According to r²SCAN+rVV10, the reaction H* + H* → H2(g) (recombinative desorption) at two top atoms that face each other across a trough (Ga-H and Sb-H) on otherwise clean GaSb(110) (1.58 nm² cell) has a Bader atomic charge Q(Ga) of the reacting atom in the transition-state structure of 0.48 e and a Bader atomic charge Q(Sb) of the reacting atom in the transition-state structure of -0.18 e.